amorphous InGaO_x (In/Ga = 1/1), O atom (bonded to 2 In and 1 Ga at 1.91 to 2.13 Å), defect-free quenched configuration #6 | HSE06 on r2SCAN geometries (remark: such values missed their lab check; a learned potential made the glass) | oxygen-17 quadrupolar coupling C_Q: 5.01 MHz
c-BN, Fe-for-B substitution, net magnetization 5 μB (q = 0), 4 μB (q = -1) | HSE06 hybrid DFT (remark: such energies were too low in their lab check) | vertical photoluminescence energy for electron capture at charge 0: 2.17 eV | optical ionization energy (vertical) for electron detrapping from charge -1: 2.96 eV | vertical emission energy for radiative capture of a hole by the defect in charge state -1: 2.83 eV | vertical absorption energy for exciting a valence band electron to the defect at charge 0: 3.61 eV